Formula; Method; Remark; Formation energy of the Ru vacancy [eV]; Formation energy of the Ru self-interstitial [eV]
Ru self-diffusion in bulk hcp Ru; DFT (PBEsol); the same calculation in r2SCAN missed its lab check; 3.11; 9.16